Calculated properties

SOGGA run on Pt₃MoS₈ (C2/m, no. 12) (remark: doubtful: it includes the strain energy of another functional's geometry) finished: enthalpy of formation = -0.39 eV atom⁻¹
MACE-MPA-0 (machine-learned potential) run on BeMnTe2 (I-42d) (remark: not the ground state) finished: shear modulus (VRH average) = 23.01 GPa, modulus of elasticity (Hill average) = 59.54 GPa, elastic constant C11 = 74.13 GPa, elastic constant C12 = 37.91 GPa, elastic constant C13 = 37.18 GPa, elastic constant C33 = 61.95 GPa
PET-OMat-S (machine-learned potential) run on Zr8Ru3Pd (P4/mmm) finished: enthalpy of formation = -0.43 eV atom⁻¹
Stillinger-Weber (force field) run on ordered Cd₀.₇₅Zn₀.₂₅S₀.₅Te₀.₅ (R3m, no. 160), +1% (0001) biaxial strain, out-of-plane dimension fixed finished: ΔE vs. the undeformed cell = 2.037 meV per atom, mean in-plane normal stress in the tension-positive convention = 1.160 GPa